Computed values

Compound, System, Theory, Remark, Result
single gas-phase pair of neutral Ca and Kr atoms, "lowest electronic state found, classical scattering, repulsive part of the potential, vs. center-of-mass energy", scalar-relativistic MP2, "not checked against measurements; less sure, as one determinant describes the pair poorly", MTCS at 100 eV 4.51 Å²; MTCS at 300 eV 2.55 Å²; MTCS at 1000 eV 1.22 Å²
single gas-phase pair of neutral Rh and Cs atoms, "lowest electronic state found, classical scattering, repulsive part of the potential, vs. center-of-mass energy", scalar-relativistic CCSD(T), "not checked against measurements; less sure, as one determinant describes the pair poorly", MTCS at 300 eV 3.53 Å²; MTCS at 1000 eV 2.01 Å²; MTCS at 3000 eV 1.09 Å²
single gas-phase pair of neutral Ti and Br atoms, "lowest electronic state found, classical scattering, repulsive part of the potential, vs. center-of-mass energy", scalar-relativistic CCSD(T), not checked against measurements, MTCS at 100 eV 4.06 Å²; MTCS at 300 eV 2.44 Å²; MTCS at 1000 eV 1.21 Å²
single gas-phase pair of neutral Rb and Ba atoms, "lowest electronic state found, classical scattering, repulsive part of the potential, vs. center-of-mass energy", scalar-relativistic CCSD(T), "not checked against measurements; less sure, as one determinant describes the pair poorly", MTCS at 3000 eV 1.00 Å²